Computed values

[r2SCAN with HSE06 band edges] diamond-cubic germanium, substitutional Ni atom (remark: an unsure finite-size correction; this method missed its lab check on levels): zero phonon line (electron capture at charge 0) = 0.48 eV
[scalar-relativistic PBE0] neutral I atom interacting with a neutral Ir atom in vacuum, ΔE = E_pair − ΣE_atom, lowest electronic state identified (remark: not checked against measurements; lacks spin-orbit coupling, which matters here): interaction energy (2 Å apart) = -0.011 eV, interaction energy (2.2 Å apart) = -2.225 eV
[rev-vdW-DF2 on r2SCAN+rVV10 geometries] Al2SiO5 glass, based on 5 structures with 112 atoms each (remark: a learned potential made the glass): calculated median gap at Γ with tail states = 3.90 eV
[transition-state theory on rev-vdW-DF2//r2SCAN+rVV10] amorphous TiO2 with 4.1 OH per nm², trichloro(cyclopentadienyl)hafnium adsorbed, 1.46 nm² cell, gas at 10 Pa (remark: not checked against measurements; one patch of a glass that a learned potential made): log10 of the equilibrium fractional coverage by the intact molecule, ignoring reactions (250 °C) = -2.4
[r2SCAN-D4/SMD//B3LYP-D4] Si–O bond scission in aqueous Si(OSiH3)F2-OSiH3, a molecular model of SiO2, by H2O with the aid of H2SO4, microsolvated by 3 additional H2O, c(preassociated etchant) = 1 mol/L, associative path (remark: this method missed its lab check): Gibbs energy of the reactant complex relative to the separated reactants (25 °C) = 31.3 kJ/mol, Gibbs energy of the first transition state relative to the separated reactants (Si-O forms, 25 °C) = 55.9 kJ/mol, Gibbs energy of the first intermediate relative to the separated reactants (adduct, 25 °C) = 45.6 kJ/mol, Gibbs energy of the second transition state relative to the separated reactants (2 H transfers, 25 °C) = 45.0 kJ/mol, Gibbs energy of the second intermediate relative to the separated reactants (adduct, 25 °C) = 48.7 kJ/mol, Gibbs energy of the third transition state relative to the separated reactants (Si-O breaks, 25 °C) = 58.6 kJ/mol
[rev-vdW-DF2] W/1H-NbS2 monolayer with one upper-face S monovacancy (one W atom, no substrate), adsorbed state for incidence from below: Bader charge of W = 0.85 e, Hirshfeld moment of W = 0.00 μB, net spin moment = 0 μB, shortest W-S distance = 2.27 Å, shortest W-Nb distance = 2.42 Å
[LAK on r2SCAN geometries] amorphous mixed oxide of indium, gallium and zinc in the atomic proportions 10:1:1, In atom (bonded to 5 O; 3.88 Å from the defect) at an O vacancy (charge 0; the missing O was bonded to 3 In; nearest metals In at 1.3 Å, In at 1.9 Å, In at 2.5 Å, In at 3.6 Å and In at 3.6 Å) (remark: such values missed their lab check, which had only other elements; a learned potential made the glass; includes a lasting rearrangement of the glass): quadrupole coupling C_Q of ¹¹⁵In = 135 MHz
[HISS] regular silicon-silicon bond near the interface of Si4O5N2 on Si(001), 1.0 Å on the Si side of interface 1, site with 1 O and 3 Si bonded neighbours (remark: one site in one model; one charge is only metastable; the same calculation in HSE06 missed its lab check): transition level above valence band of Si (+2/0) = -0.54 eV
[PBE0-D3(BJ)] gaseous Pt(dmamp)2, dmamp: 1-dimethylamino-2-methyl-2-propoxo: dipole moment = 0.32 D, HOMO energy = -4.79 eV, calculated HOMO-LUMO gap = 4.54 eV, zero-point energy = 1058.0 kJ/mol, standard entropy at 298 K = 592 J/(mol K), harmonic wavenumber of the strongest infrared band = 3023 cm-1
[DFT (r2SCAN)] amorphous In-Zn-O with In:Zn = 2:1, 12 non-hydroxyl O atoms (those within 4 Å of the defect) at interstitial H (charge +1; as a hydroxyl; nearest metals Zn at 2.3 Å, In at 2.6 Å, In at 2.6 Å, Zn at 2.6 Å and In at 2.9 Å) (remark: not checked against measurements; a learned potential made the glass; without the cell's charged background, about 0.2 eV higher per unit of positive charge): mean initial-state O 1s binding-energy shift (relative to the same atoms without the defect) = 0.03 eV
[rev-vdW-DF2] Hf(HBr)(NH) on the mixed hafnium/nitrogen-terminated HfN (100) surface (remark: this method missed its lab check; the program warned about an electronic state; a pose with a barely broken bond is lower; some starts fell apart, so it may be short-lived): formation energy (against Hf(s), HBr(g), NH3(g) and H2(g)) = -0.55 eV
[B3LYP-D4/C-PCM] the intermediate in the aqueous oxidation of the Si-C bond of Si(OH)3-CH2SiH3 (a cluster model of SiC or SiCO) by H2SO5, 3 further explicit waters, etchant at 1 mol/L, its parts already together, multistep oxidation; at this point: adduct: Si-C distance (bond to the leaving group) = 1.866 Å
[r2SCAN+rVV10] Gd/Ta co-doped tetragonal Hf0.5Zr0.5O2 (P42/nmc) with 12.5% Gd and 12.5% Ta on the cation sites, cell and ions relaxed to zero stress, single Hf12Zr12Gd4Ta4O64 SQS cell: effective coordination number of Ta = 4.9, mean bond length of Ta = 1.951 Å, effective coordination number of O = 3.1, mean bond length of O = 2.134 Å
[LAK + Boltzmann transport with a constant mean free path] orthorhombic Ga2PdY (space group Cmcm), r²SCAN geometry, a < c < b setting (remark: not checked against measurements): transverse orbital magnetoresistance Δρ/ρ (averaged over three axes, with field times mean free path at 100 T nm) = 0.74 %, transverse orbital magnetoresistance Δρ/ρ (averaged over three axes, with field times mean free path at 1000 T nm) = 24 %, longitudinal orbital magnetoresistance Δρ/ρ (averaged over three axes, with field times mean free path at 100 T nm) = 0.27 %, longitudinal orbital magnetoresistance Δρ/ρ (averaged over three axes, with field times mean free path at 1000 T nm) = 8.4 %
[DFT (r2SCAN)] Al0.75Sc0.25N in the NaCl (B1) structure containing 8.33% indium on the metal sites, cell and ions relaxed to zero stress, single Al32Sc12In4N48 SQS cell (remark: the same calculation in r2SCAN+rVV10 missed its lab check): energy relative to the wurtzite phase = 261.0 meV per formula unit
[a collision-limit estimate on PBE0-D3(BJ)] the gas-phase reaction Hf(OMe)4(NHMe2) → Hf(OMe)4 + HNMe2 (remark: not checked against measurements): log10 of an upper bound on the high-pressure rate constant in s⁻¹ (200 °C) = 10.3, log10 of an upper bound on the high-pressure rate constant in s⁻¹ (300 °C) = 11.6, log10 of an upper bound on the high-pressure rate constant in s⁻¹ (400 °C) = 12.5